DFT results

crystal, functional, shortest bond from adsorbate Ta to surface N [Å], shortest bond from adsorbate Ta to surface Ta [Å], shortest bond from adsorbate N to surface Ta [Å], Ta-C bond length within the adsorbate [Å], longest Ta-N bond length within the adsorbate [Å], longest C-N bond length within the adsorbate [Å]
Ta(N(CH3)2)2 adsorbed on N-terminated ε-TaN(10-11), rev-vdW-DF2, 1.98, 2.83, 2.19, 2.68, 2.18, 1.48